First-principles data

| formula | space group | functional | enthalpy of formation [eV atom⁻¹] |
|---|---|---|---|
| ScGa2BN4 | R3m | GGA-PBEsol | -0.70 |